First-principles data

Calculations on Mo(C6H6)(CO)3 (g) + 6 HCOOH (g) = Mo (s) + 15 CO (g) + 9 H2 (g) with optB88-vdW//rev-vdW-DF2 (remark: this method missed its lab check, putting depositions too far uphill) yield an electronic reaction energy of 16.14 eV, a reaction free energy with each gas at 1 bar (200 °C) of 2.14 eV, a reaction free energy with each gas at 1 bar (300 °C) of -0.25 eV and a reaction free energy with each gas at 1 bar (400 °C) of -2.64 eV.

Calculations on the reaction Ru(acac)3(g) + 3/2 SiH4(g) → Ru(s) + 3/2 SiH3OC(CH3)(CHC(CH3)(O))(g) + 3 C2H4(g) + 3/2 CO2(g) (acac: acetylacetonate) with r2SCAN+rVV10//rev-vdW-DF2 (remark: this method missed its lab check, putting depositions too far uphill) yield an electronic reaction energy of 1.16 eV, a reaction free energy with each gas at 1 bar (200 °C) of -1.73 eV, a reaction free energy with each gas at 1 bar (300 °C) of -2.30 eV and a reaction free energy with each gas at 1 bar (400 °C) of -2.87 eV.

With RPBE//rev-vdW-DF2, we obtain for RhH(PF3)4(g) + 1/8 (CH3)3CNH2(g) → Rh(s) + 4 PF3(g) + 1/2 CH4(g) + 1/8 NH3(g) (remark: this method missed its lab check, putting depositions too far uphill) an electronic reaction energy of 1.13 eV, a reaction free energy with each gas at 1 bar (200 °C) of -1.66 eV, a reaction free energy with each gas at 1 bar (300 °C) of -2.20 eV and a reaction free energy with each gas at 1 bar (400 °C) of -2.72 eV.